First-principles data

HfO2 in Pca21, Si on Hf's site next to Ti on Hf's site by PBE0 => binding energy (Si_Hf• + Ti_Hf× → (Si_Hf–Ti_Hf)•, energy cost of separating the pair) 0.36 eV, binding energy (Si_Hf× + Ti_Hf× → (Si_Hf–Ti_Hf)×, energy cost of separating the pair) 0.48 eV, binding energy (Si_Hf× + Ti_Hf′ → (Si_Hf–Ti_Hf)′, energy cost of separating the pair) 0.30 eV, binding energy (Si_Hf′ + Ti_Hf′ → (Si_Hf–Ti_Hf)′′, energy cost of separating the pair) 0.12 eV, binding energy (Si_Hf′′ + Ti_Hf′ → (Si_Hf–Ti_Hf)′′′, energy cost of separating the pair) -0.03 eV
wurtzite gallium nitride in No. 186, Ge-for-Ga substitution next to an interstitial H atom by r²SCAN => binding energy (Ge_Ga• + H_i• → (Ge_Ga–H_i)••, energy cost of separating the pair) -0.44 eV, binding energy (Ge_Ga• + H_i′ → (Ge_Ga–H_i)×, energy cost of separating the pair) 0.71 eV